DFT results

| formula | case | method | remark | result |
|---|---|---|---|---|
| bare Al(111) substrate | ordered monolayer of the thiol C11H24OS (R-SH → RS* + ½ H2, R = 11-hydroxyundecyl), 1-molecule cell, 4.84 molecules/nm² | rev-vdW-DF2 | - | number of gauche bonds in the tails 0 per cell; mean number of bonds to the surface 2 per molecule; mean bond length from the molecule's S to the surface's Al 2.45 Å |
| bare La$_2$O$_3$(0001) in its hexagonal polymorph | ordered monolayer of the amine C4H11N (R-NH2 → RNH2*, R = butyl), 2-molecule cell, 3.74 molecules/nm² | rev-vdW-DF2 | - | number of gauche bonds in the tails 0 per cell; mean number of bonds to the surface 1 per molecule; mean bond length from the molecule's N to the surface's La 2.75 Å |
| bare m-ZrO$_2$(001) surface | ordered monolayer of the sulfonic acid C4H10O3S (R-SO3H → RSO3* + H*, R = butyl, H* on a surface anion), 2-molecule cell, 2.48 molecules/nm² | rev-vdW-DF2 | includes a rearrangement of the surface | number of gauche bonds in the tails 0 per cell; mean number of bonds to the surface 2.5 per molecule; mean bond length from the molecule's O to the surface's Zr 2.37 Å |
| bare Co(0001) substrate | ordered monolayer of the carboxylic acid C19H38O2 (R-COOH → RCOO* + ½ H2, R = octadecyl), 1-molecule cell, 4.76 molecules/nm² | rev-vdW-DF2 | - | number of gauche bonds in the tails 0 per cell; mean number of bonds to the surface 2 per molecule; mean bond length from the molecule's O to the surface's Co 1.97 Å |
| bare Mo(110) | ordered monolayer of the thiol C11H25NS (R-SH → RS* + ½ H2, R = 11-aminoundecyl), 4.77 molecules per nm², 1 per cell | rev-vdW-DF2 | - | number of gauche bonds in the tails 0 per cell; mean number of bonds to the surface 3 per molecule; mean bond length from the molecule's S to the surface's Mo 2.47 Å |
| bare Ta(110) substrate | ordered monolayer of the thiol C11H22S (R-SH → RS* + ½ H2, R = undec-10-enyl), 2-molecule cell, 5.21 molecules/nm² | rev-vdW-DF2 | - | number of gauche bonds in the tails 0 per cell; mean number of bonds to the surface 4 per molecule; mean bond length from the molecule's S to the surface's Ta 2.63 Å |
| bare Ag(111) | ordered monolayer of the carboxylic acid C11H5F17O2 (R-COOH → RCOO* + ½ H2, R = 1H,1H,2H,2H-perfluorodecyl), 3.47 molecules per nm², 1 per cell | rev-vdW-DF2 | - | number of gauche bonds in the tails 0 per cell; mean number of bonds to the surface 3 per molecule; mean bond length from the molecule's O to the surface's Ag 2.37 Å |
| bare tetragonal SrTiO3(001), SrO-ended | ordered monolayer of the alcohol C10H5F17O (R-OH → RO* + H*, R = 1H,1H,2H,2H-perfluorodecyl, H* on a surface anion), 2.2 molecules per nm², 2 per cell | rev-vdW-DF2 | - | number of gauche bonds in the tails 1 per cell; mean number of bonds to the surface 3 per molecule; mean bond length from the molecule's O to the surface's Sr 2.57 Å; mean bond length from the molecule's F to the surface's Sr 2.93 Å |